a-InGaZnO4 at a low density of 5.53 g/cm³, O atom (bonded to 1 In and 2 Ga; 3.27 Å from the defect) at interstitial H (charge -1; as a hydroxyl; nearest metals Zn at 2.3 Å, In at 2.5 Å, In at 2.6 Å, In at 3.0 Å and Ga at 3.5 Å) by r2SCAN meta-GGA (remark: such values missed their lab check; a learned potential made the glass; metals trap two of the electrons, and in HSE06 such forms are almost never as stable as charge +1; includes a lasting rearrangement of the glass) => ¹⁷O quadrupole coupling C_Q (eQV_zz/h) 5.77 MHz, electric-field-gradient (EFG) asymmetry η 0.35
amorphous In-Zn-O with In:Zn = 1:3, O atom (bonded to 1 In and 3 Zn; 2.93 Å from the defect) at an O vacancy (charge 0; the missing O was bonded to 1 In and 3 Zn; nearest metals Zn at 1.7 Å, In at 1.9 Å, Zn at 2.1 Å, Zn at 2.4 Å and Zn at 3.2 Å) by HSE06 on r2SCAN geometries (remark: such values missed their lab check; a learned potential made the glass; it may ionize in a larger cell) => ¹⁷O quadrupole coupling C_Q (eQV_zz/h) 2.04 MHz
amorphous oxide with a metal composition of In:Ga:Zn = 3:1:2, O atom (bonded to 1 Ga and 2 Zn; to 1 In, 1 Ga and 2 Zn without the defect; 3.08 Å from the defect) at an O vacancy (charge 0; the missing O was bonded to 1 In, 1 Ga and 2 Zn; nearest metals In at 1.4 Å, Zn at 1.8 Å, Zn at 2.6 Å, Ga at 3.0 Å and Ga at 3.6 Å) by LAK on r2SCAN geometries (remark: such values missed their lab check; a learned potential made the glass) => ¹⁷O quadrupole coupling C_Q (eQV_zz/h) 4.42 MHz
amorphous oxide with a metal composition of In:Ga:Zn = 2:2:1, O atom (bonded to 1 In, 1 Ga and 1 Zn; 3.85 Å from the defect) at interstitial H (charge +1; as a hydroxyl; nearest metals In at 2.3 Å, In at 2.6 Å, In at 2.7 Å, In at 2.7 Å and Ga at 3.0 Å) by LAK on r2SCAN geometries (remark: such values missed their lab check; a learned potential made the glass; includes a lasting rearrangement of the glass; the sign means little, as η is near 1) => ¹⁷O quadrupole coupling C_Q (eQV_zz/h) 2.48 MHz